DFT results

BaSbTe2F (space group P4/nmm, tetragonal) by r²SCAN+rVV10 → conduction-band effective mass parallel to the ab plane 0.094 m0, m_e* along c 11 m0
Sr2CaRhO6 (space group P2_1/c, monoclinic) by r²SCAN → effective electron mass in the b direction 0.67 m0, electron effective mass along a 0.84 m0, out-of-plane (⊥ ab) electron effective mass m* 19 m0